monoclinic ordered Hf0.5Ti0.5S3 (Pm), T = 600 K | r2SCAN+rVV10 | lattice thermal conductivity: 3.7 W/(m K) | isotopically pure lattice thermal conductivity: 3.7 W/(m K) | lattice thermal conductivity in 100 nm grains: 2.7 W/(m K) | lattice thermal diffusivity: 1.8 mm²/s | isochoric heat capacity: 2.05 MJ/(m³ K) | heat capacity weighted anharmonic linewidth percent of frequency: 5.9
rhombohedral PbSb2Te4 (R-3m), n-type carriers | r2SCAN + spin-orbit coupling (remark: The undoped crystal's own electrons and holes change the coefficient by 10 μV/K or more up to 10¹⁸ per cm³ at 300 K, up to 10¹⁹ at 600 K and up to 10²⁰ at 900 K, and the second set's often at heavier doping and lower temperature too. Those values, of which some even have their sign reversed, hang on the gap, and on giving electrons and holes the same relaxation time. r2SCAN usually makes a gap too narrow. HSE06 gives these bands a gap of 0.12 eV) | Seebeck coefficient at 300 K (doping 1e+18 per cm³): -153 μV/K | Seebeck coefficient at 300 K (doping 1e+19 per cm³): -105 μV/K | Seebeck coefficient at 300 K (doping 1e+20 per cm³): -36 μV/K
orthorhombic ZrInCuSe2S (Cmcm), n-type carriers | r2SCAN + spin-orbit coupling (remark: The undoped crystal's own electrons and holes change the coefficient by 10 μV/K or more up to 10¹⁹ per cm³ at 600 K and up to 10¹⁹ at 900 K, and the second set's often at heavier doping and lower temperature too. Those values hang on the gap, and on giving electrons and holes the same relaxation time. r2SCAN usually makes a gap too narrow. HSE06 gives these bands a gap of 0.79 eV) | highest power factor over relaxation time (300 K): 19 ×10¹⁰ W/(m K² s) | highest power factor over relaxation time (600 K): 35 ×10¹⁰ W/(m K² s) | highest power factor over relaxation time (900 K): 46 ×10¹⁰ W/(m K² s)
Ba2BiInSe5 (Cmc21) | r2SCAN+rVV10 and r2SCAN | strongest Raman line: 173 cm-1 | strongest Raman line percent of area: 18 | strongest Raman line efficiency: 1900 ×10⁻⁹ per cm per sr | total Raman efficiency: 11000 ×10⁻⁹ per cm per sr | mean electronic permittivity: 7.35
monoclinic Lu3IrO7 (lutetium iridium oxide) (P21/m) | r²SCAN | formation energy: -2.9 eV/atom
triclinic In2ZnSeS3 (P1) | r2SCAN+rVV10 and r2SCAN (remark: signs depend on the cell's orientation) | piezoelectric strain coefficient (d31): -2.5 pC/N | piezoelectric strain coefficient (d32): 2.1 pC/N | piezoelectric strain coefficient (d33): 0.3 pC/N | piezoelectric strain coefficient (d34): -0.4 pC/N | piezoelectric strain coefficient (d35): -1.0 pC/N | piezoelectric strain coefficient (d36): 9.3 pC/N
sellaite (magnesium fluoride), n-type carriers | r2SCAN + spin-orbit coupling | Seebeck coefficient at 900 K (doping 1e+18 per cm³): -556 μV/K | Seebeck coefficient at 900 K (doping 1e+19 per cm³): -359 μV/K | Seebeck coefficient at 900 K (doping 1e+20 per cm³): -174 μV/K
antiperovskite InSc3N (Pm-3m), T = 300 K | r²SCAN | frequency below which heat is carried (50%): 98 cm-1 | frequency below which heat is carried (90%): 208 cm-1